DFT results

According to hybrid DFT (HSE06), a P atom occupying a S lattice site (P_S) (6-fold site) in rhombohedral Ca3 S8 Sc3 Zn1 in R3̄m, rhombohedral (1 in 16) (remark: doubtful: it includes the strain energy of another functional's geometry) has a substitution energy of 0.94 eV.
At the r2SCAN+D3(BJ)-ATM level, C substituting for N in AcZn2PN4 in I-42m (1 in 16) shows a net spin moment of the cell of 1 μB and a largest spin moment on one atom of 0.408 μB.
According to HSEsol, the (001) surface of ZnVO3 in Pnma (7.5 Å film) has a net magnetic moment of 0.20 μB/atom.
According to hybrid DFT (HSE06), a neutral Te vacancy in a sheet of RhTeBr (36-atom cell) (remark: doubtful: the moment doesn't fit the electron count, so bands are partly filled on this k-mesh) has a computed gap between filled and empty levels of 0.000 eV, a net spin moment of the cell of 1 μB and a largest spin moment on one atom of 0.573 μB.
At the DFT (PBEsol) level, trigonal As1 Ga1 In1 N1 (112̄0) in P3m1, trigonal (3.8 Å film) shows an ionization energy of 5.37 eV.
At the DFT (PBEsol) level, rhombohedral Au2 Cu1 Zn4 in R3̄m, rhombohedral shows a lowest optical phonon at the zone centre (negative if imaginary) of 27.00 cm⁻¹.
At the DFT (PBEsol) level, a neutral Ni vacancy (V_Ni) (site 2 of 3) in tetragonal Al5 Co1 Cu1 Ni3 in P4mm, tetragonal (40-atom cell, from the pure elements) shows a formation energy of 1.24 eV.
At the DFT (r2SCAN) level, a (101̄0)-cut slab of Pd3 Ta1 (about 14 Å thick ({10-10} on the underlying hexagonal axes), with Pt for the outermost Pd) shows a work function of 5.09 eV.